DFT results

r²SCAN predicts that At-site Te (site 1 of 4) in CdAt₃ (C2) (substituted fraction x = 1/24) has a unit-cell edge length a of 13.03 angstrom, a cell parameter along the b axis of 7.211 angstrom, a unit-cell edge length c of 9.053 angstrom, a mean distance between the dopant and its 2 nearest neighbours of 2.788 angstrom and an atomic volume change ΔΩ/Ω_0 of -2.770 %.

r²SCAN predicts that Sr₂GeO₄ (P2₁/m) has a unit-cell edge length a of 5.741 angstrom, a cell parameter along the b axis of 5.863 angstrom, a unit-cell edge length c of 6.964 angstrom, a theoretical density of 4.683 g/cc, a mean nearest-neighbour distance of 1.969 angstrom and a lattice angle β of the conventional cell of 109.3 degrees.